Simulation summary

- rearranged form of amorphous SiO2 with OH, after adsorbing 4.1 HCl per nm², reaction HCl(g) → HCl(surface, split or whole), 1.45 nm² cell: rev-vdW-DF2//r2SCAN+rVV10 (remark: not checked against measurements; a rebuilt layer, which a real surface needn't reach; one patch of a glass that a learned potential made) average ΔE of reaction over the coverage range from zero to the present coverage -0.47 eV, avg. reaction energy, initial coverage 2.8 nm⁻², final coverage as stated -0.38 eV
- initially bare Al(111), after adsorbing 3.6 I per nm², reaction I(g) → I(surface), 0.83 nm² cell: r2SCAN+rVV10 (remark: this method missed its lab check) average ΔE of reaction over the coverage range from zero to the present coverage -2.52 eV
- a-Al2O3 with surface OH (rearranged structure) after OH → F exchange at 3.6 sites/nm², reaction OH(surface) + 1/2 F2(g) → F(surface) + 1/2 O2(g) + 1/2 H2(g), lateral cell area of 1.11 nm²: r2SCAN+rVV10 (remark: not checked against measurements; a rebuilt layer, which a real surface needn't reach; one patch of a glass that a learned potential made) average ΔE of reaction over the coverage range from zero to the present coverage -0.86 eV
- hydroxylated monoclinic HfO2 (-111) slab, 2.3 terminal OH and 2.3 bridging OH per nm², 0.8 OH per nm² replaced by Cl, reaction OH(surface) + HCl(g) → Cl(surface) + H2O(g), lateral cell area of 1.31 nm²: r2SCAN+rVV10 (remark: not checked against measurements) average ΔE of reaction over the coverage range from zero to the present coverage -0.56 eV
- Si0.5Ge0.5(100)-(2×1), with one H on each dimer atom, after replacing 0.8 H per nm² by F, reaction H(surface) + HF(g) → F(surface) + H2(g), 1.23 nm² cell: RPBE//r2SCAN+rVV10 (remark: r2SCAN+rVV10 missed its lab check on metals; one random arrangement of the alloy) average ΔE of reaction over the coverage range from zero to the present coverage -0.85 eV
- initially bare Cu(111), after adsorbing 4.6 N per nm², reaction 1/2 N2(g) → N(surface), 0.66 nm² cell: RPBE//r2SCAN+rVV10 (remark: r2SCAN+rVV10 missed its lab check; a rebuilt layer, which a real surface needn't reach) average ΔE of reaction over the coverage range from zero to the present coverage 1.64 eV, avg. reaction energy, initial coverage 1.5 nm⁻², final coverage as stated 1.52 eV
- initially bare Mo(110), after adsorbing 21.5 H per nm², reaction 1/2 H2(g) → H(surface), 0.84 nm² cell: r2SCAN+rVV10 (remark: this method missed its lab check) average ΔE of reaction over the coverage range from zero to the present coverage -0.54 eV, avg. reaction energy, initial coverage 14.3 nm⁻², final coverage as stated -0.01 eV
- structurally rearranged NH2- and NH-functionalized amorphous Si3N4 that has adsorbed 3.4 HCl molecules per square nanometer, reaction HCl(g) → HCl(surface, split or whole), lateral cell area of 1.16 nm²: rev-vdW-DF2//r2SCAN+rVV10 (remark: not checked against measurements; a rebuilt layer, which a real surface needn't reach; its edge-sharing tetrahedra may be unusually reactive; one patch of a glass that a learned potential made) average ΔE of reaction over the coverage range from zero to the present coverage -1.61 eV, avg. reaction energy, initial coverage 1.7 nm⁻², final coverage as stated -1.48 eV
- initially clean Si(100)-p(2×2) with buckled dimers after adsorption of 1.7 Cl atoms per nm², reaction Cl(g) → Cl(surface), lateral cell area of 1.18 nm²: HSE06//r2SCAN+rVV10 (remark: r2SCAN+rVV10 missed its lab check on metals) average ΔE of reaction over the coverage range from zero to the present coverage -3.98 eV
- initially clean Ge(100)-p(2×2) with buckled dimers after adsorption of 3.1 Br atoms per nm², reaction 1/2 Br2(g) → Br(surface), lateral cell area of 1.28 nm²: rev-vdW-DF2//r2SCAN+rVV10 (remark: r2SCAN+rVV10 missed its lab check on metals) average ΔE of reaction over the coverage range from zero to the present coverage -1.76 eV, avg. reaction energy, initial coverage 1.6 nm⁻², final coverage as stated -1.74 eV
- hydroxylated bixbyite In2O3(111), with 3.4 bridging OH per nm², after replacing 1.1 OH per nm² by Cl, reaction OH(surface) + 1/2 Cl2(g) → Cl(surface) + 1/2 O2(g) + 1/2 H2(g), 1.78 nm² cell: RPBE//r2SCAN+rVV10 (remark: not checked against measurements) average ΔE of reaction over the coverage range from zero to the present coverage 0.59 eV
- iridium (111) surface, bare before adsorption, with 5.2 × 10¹⁴ N atoms/cm² adsorbed, reaction 1/2 N2(g) → N(surface), lateral cell area of 0.76 nm²: r2SCAN+rVV10 (remark: this method missed its lab check) average ΔE of reaction over the coverage range from zero to the present coverage -0.20 eV, avg. reaction energy, initial coverage 3.9 nm⁻², final coverage as stated -0.04 eV
- rhodium (100) surface, bare before adsorption, with 20.9 × 10¹⁴ O atoms/cm² adsorbed, reaction 1/2 O2(g) → O(surface), lateral cell area of 1.15 nm²: r2SCAN+rVV10 (remark: this method missed its lab check; a rebuilt layer, which a real surface needn't reach; its electronic state is in doubt; r2SCAN+rVV10's magnetism here may be an artefact; this coverage is unstable against its neighbours, or a lower structure was missed) average ΔE of reaction over the coverage range from zero to the present coverage -1.59 eV, avg. reaction energy, initial coverage 13.9 nm⁻², final coverage as stated -1.18 eV
- initially bare AlN(10-10), after adsorbing 4.3 Cl per nm², reaction HCl(g) → Cl(surface) + 1/2 H2(g), 0.93 nm² cell: RPBE//r2SCAN+rVV10 (remark: not checked against measurements; a rebuilt layer, which a real surface needn't reach) average ΔE of reaction over the coverage range from zero to the present coverage -0.71 eV
- initially bare anatase TiO2(101), after replacing 5.2 O per nm² by S, reaction O(surface) + 1/2 S2(g) → S(surface) + 1/2 O2(g), lateral cell area of 1.16 nm²: HSE06//r2SCAN+rVV10 (remark: not checked against measurements) average ΔE of reaction over the coverage range from zero to the present coverage 1.93 eV
- initially bare MgO(100) surface at HBr coverage of 8.5 nm⁻², reaction HBr(g) → HBr(surface, split or whole), lateral cell area of 1.41 nm²: HSE06//r2SCAN+rVV10 (remark: not checked against measurements; a rebuilt layer, which a real surface needn't reach) average ΔE of reaction over the coverage range from zero to the present coverage -1.14 eV, avg. reaction energy, initial coverage 5.7 nm⁻², final coverage as stated -1.15 eV